Computed values

Task: estimate the r²SCAN+SOC result for a substitutional antimony impurity at the phosphorus site (Sb_P) in Ba4P2S (I4_1/amd, tetragonal) (1 in 8).
Answer: calculated largest energy gap near the Fermi level 1.150 eV and calculated energy separation between the highest filled and lowest empty states 1.150 eV

Task: estimate the optB88-vdW result for neutral antisite nickel on the bismuth sublattice (Ni_Bi) in NiPtBi2O8 (P2/m, monoclinic) (24-atom cell).
Answer: near-Fermi-level density of states (DOS, window half-width ≈ 0.4 eV) 0.574 states/eV per atom, spin polarization near the Fermi level -10.29 %, M_tot per cell 3.287 μB and max. atomic spin moment ms 1.095 μB

Q: What does SOGGA11 give for a substitutional antimony impurity at the germanium site (Sb_Ge) (next to 4 Pt) in Ti4Pt3NiGe4 (Amm2, orthorhombic) (1 in 8) (remark: doubtful: it includes the strain energy of another functional's geometry)?
A: The substitution energy E_sub is 0.83 eV.

Q: What does DFT (r2SCAN) give for Ag2AuVS4 (I-42m, tetragonal)?
A: The near-Fermi-level density of states (DOS, window half-width ≈ 0.2 eV) is 0.122 states/eV per atom.

Q: What does WC give for a substitutional palladium impurity at the gold site (Pd_Au) (site 1 of 3) in La2Au4Al3Si (P-4m2, tetragonal) (1 in 16) (remark: doubtful: it includes the strain energy of another functional's geometry)?
A: The substitution energy E_sub is -0.19 eV.

Q: What does PBEsol+DMFT give for MgCr5Se8 (F-43m)?
A: The largest screened d-shell local moment in the paramagnetic phase is 4.177 μB and the largest instantaneous d-shell moment m_inst is 4.284 μB.

Task: estimate the PBEsol+DMFT result for a substitutional vanadium impurity at the silver site in chalcopyrite silver indium disulfide (25% V).
Answer: largest screened d-shell local moment in the paramagnetic phase 3.698 μB and largest instantaneous d-shell moment m_inst 3.784 μB

Task: estimate the DFT (r2SCAN) result for a substitutional sodium impurity at the strontium site (Na_Sr) in SrCuO2 (Cmcm, orthorhombic) (1 in 8).
Answer: lattice parameter a 3.581 Å, length of lattice vector b 16.15 Å, unit-cell edge length c 3.884 Å, average distance from the dopant site to its 7 nearest neighbors 2.630 Å and ΔV/V (per-atom volumes) -1.461 %

Q: What does DFT (r2SCAN) give for a substitutional aluminum impurity at the mercury site (Al_Hg) (next to 4 Te) in Hg2Zn5Se2Te5 (P1, triclinic) (1 in 4)?
A: The lattice parameter a is 4.314 Å, the length of lattice vector b is 7.512 Å, the unit-cell edge length c is 12.90 Å, the average distance from the dopant site to its 4 nearest neighbors is 2.642 Å and the ΔV/V (per-atom volumes) is -0.181 %.

Q: What does r²SCAN+D3(BJ) give for a sheet of VPt2S4Te2 (C2/m) (2 layers)?
A: The near-Fermi-level density of states (DOS, window half-width ≈ 0.2 eV) is 0.130 states/eV per atom and the max. atomic spin moment ms is 1.411 μB.

Q: What does DFT (r2SCAN) give for NaBC (P6_3/mmc, hexagonal)?
A: The formation energy from the elements is -0.15 eV atom⁻¹.

Task: estimate the rev-vdW-DF2 result for a substitutional strontium impurity at the cesium site (Sr_Cs) in CsNa2P (Pmmn, orthorhombic) (1 in 8).
Answer: calculated energy separation between the highest filled and lowest empty states 0.000 eV

Task: estimate the HSEsol result for the (001) facet of Ga4SiO8 (C2/m, monoclinic) (15.1 Å film).
Answer: calculated electronic band gap 2.83 eV

Task: estimate the optB88-vdW result for L10 VIr (P4/mmm).
Answer: near-Fermi-level density of states (DOS, window half-width ≈ 0.4 eV) 1.083 states/eV per atom

Q: What does r²SCAN+D3(BJ)-ATM+SOC give for Mo4S5Se2Te (Pm, monoclinic)?
A: The formation energy from the elements is -0.87 eV atom⁻¹.

Q: What does hybrid DFT (HSE06) give for Ba2MgAu4Si3 (P-4m2, tetragonal)?
A: The near-Fermi-level density of states (DOS, window half-width ≈ 0.4 eV) is 0.334 states/eV per atom.

Q: What does DFT (r2SCAN) give for Sc2Ni2GaSi (C2/m, monoclinic)?
A: The average volume per atom is 14.5 Å³ per atom.

Q: What does DFT (r2SCAN) give for MnCo3 (R-3m) (remark: doubtful: it includes the strain energy of another functional's geometry)?
A: The formation energy from the elements is 0.16 eV atom⁻¹.

Task: estimate the SG4 result for a neutral O interstitial in Rh2MoO6 (P42/mnm) (36-atom cell).
Answer: near-Fermi-level density of states (DOS, window half-width ≈ 0.4 eV) 0.365 states/eV per atom

Task: estimate the r²SCAN+D3(BJ)-ATM result for a substitutional silicon impurity at the arsenic site (Si_As) (next to 4 Al) in GaAl2As3 (P6_3mc, hexagonal) (1 in 24) (remark: doubtful: the moment doesn't fit the electron count, so bands are partly filled on this k-mesh).
Answer: M_tot per cell 0.554 μB and max. atomic spin moment ms 0.116 μB

Task: estimate the v2-sregTM result for NdCuSi (P6_3/mmc, hexagonal).
Answer: calculated electronic band gap 0.00 eV

Q: What does DD-RSH-CAM give for a substitutional arsenic impurity at the sulfur site (As_S) in NaLiH2S2 (C2, monoclinic) (1 in 8)?
A: The calculated energy separation between the highest filled and lowest empty states is 3.142 eV and the M_tot per cell is 1 μB.

Q: What does DFT (LDA) give for a substitutional indium impurity at the magnesium site (In_Mg) in Mg4LaY (F-43m, cubic) (1 in 32)?
A: The near-Fermi-level density of states (DOS, window half-width ≈ 0.4 eV) is 1.045 states/eV per atom.

Q: What does SevenNet-0+D3(BJ) (machine-learned potential) give for a substitutional selenium impurity at the silver site (Se_Ag) (5-fold site) in Ag6SiSO8 (I4_1/amd, tetragonal) (1 in 12)?
A: The substitution energy E_sub is -0.26 eV.

Q: What does hybrid DFT (HSE06) give for neutral antisite aluminum on the antimony sublattice (Al_Sb) (next to 4 Ga) in Ga3AlAs2Sb2 (Pm, monoclinic) (32-atom cell)?
A: The calculated energy separation between the highest filled and lowest empty states is 0.000 eV.

Task: estimate the BEEF-vdW result for a substitutional selenium impurity at the oxygen site (Se_O) (next to 2 Ta) in Sr2TaNb4O9 (P4/mmm, tetragonal) (1 in 18) (remark: doubtful: it includes the strain energy of another functional's geometry).
Answer: substitution energy E_sub 4.16 eV

Task: estimate the DFT-PBEsol result for NaMg2AlSe3S (Cm, monoclinic) (remark: doubtful).
Answer: hole effective mass (harmonic mean over directions) 0.594 m0

Task: estimate the DFT (r2SCAN) result for Al2NP (R3m, rhombohedral).
Answer: average volume per atom 15.0 Å³ per atom

Task: estimate the r²SCAN+rVV10 result for a substitutional nitrogen impurity at the oxygen site (N_O) (2-fold site) in Ba5V5O14 (P-3m1, trigonal) (1 in 14).
Answer: near-Fermi-level density of states (DOS, window half-width ≈ 0.4 eV) 0.235 states/eV per atom, spin polarization near the Fermi level 97.49 %, M_tot per cell 6 μB and max. atomic spin moment ms 1.739 μB

Task: estimate the SevenNet-l3i5 (machine-learned potential) result for neutral antisite zirconium on the scandium sublattice (Zr_Sc) in ScHfZr6 (Amm2, orthorhombic) (32-atom cell, from the pure elements).
Answer: E_f 0.07 eV

Q: What does DFT (LDA) give for a neutral S vacancy (site 2 of 2) in Ge7S2Se3Te2 (Cm) (42-atom cell, from the pure elements) (remark: doubtful: it includes the strain energy of another functional's geometry)?
A: The E_f is 2.39 eV.

Q: What does r²SCAN+SOC give for W substituting for Sc in ScZrRuIr (F-43m) (1 in 8)?
A: The substitution energy E_sub is 3.36 eV.